| compound | case | method | remark | length of the breaking I-H bond in the transition state [Å] | magnitude of the TS imaginary frequency with the slab atoms held fixed [cm⁻¹] | net Bader charge on the adsorbate in the activated complex [e] | zero-point vibrational energy correction to the forward reaction barrier [eV] |
|---|---|---|---|---|---|---|---|
| reaction HI* → H* + I* on Rh(111) precovered with 1.9 (MeCp) per nm² | supercell area of 1.57 nm² | rev-vdW-DF2 | the saddle is mainly another motion than the bond's breaking | 1.77 | 437 | 0.08 | -0.02 |